Simulation summary

Ca3LaMn2Ge2O12 (P-1); DFT (r2SCAN); formation energy -2.64 eV per atom
BaWC<sub>2</sub> (Pnma, no. 62); r2SCAN+rVV10; formation energy 0.14 eV per atom
VRu<sub>2</sub>B (P-1, no. 2); DFT (r2SCAN); formation energy -0.36 eV per atom
LaGa<sub>3</sub>O<sub>3</sub> (R3m, no. 160); DFT (r2SCAN); formation energy -1.87 eV per atom
Ga2AlB3 (P21/m); DFT (r2SCAN); formation energy 0.03 eV per atom
Rh(CO<sub>2</sub>)(CO<sub>3</sub>) (P3, no. 143); HSE06+D3; formation energy -1.15 eV per atom
ScCrTaO7 (P-3m1); r2SCAN+rVV10; formation energy -2.65 eV per atom
MnIrB (Pmc2<sub>1</sub>, no. 26); DFT (r2SCAN); formation energy -0.41 eV per atom
MgAl<sub>2</sub>TiO<sub>6</sub> (Pna2<sub>1</sub>, no. 33); DFT (r2SCAN); formation energy -3.23 eV per atom
MgB<sub>4</sub>ON<sub>4</sub> (P3m1, no. 156); DFT (r2SCAN); formation energy -1.44 eV per atom
Sc<sub>2</sub>GaTiO<sub>5</sub> (C2/m, no. 12); r2SCAN+U; formation energy -3.23 eV per atom
HfO(CO3) (P21/c); r2SCAN+rVV10; formation energy -2.55 eV per atom